[PBEsol] AsTiZr, (100)-oriented slab, ~8 Å thick, outermost Ti replaced by Ta: mean NN distance = 2.684 Å, separation of the outermost nuclei along the surface normal = 5.980 Å, first-neighbor distance from a substitutional site to the film's host atoms = 2.617 Å
[optB88-vdW] Ta8W (I4/mmm), neutral Ta vacancy (14-fold site), 27-atom cell, W-rich (remark: doubtful: it includes the strain energy of another functional's geometry): formation enthalpy = 3.5 eV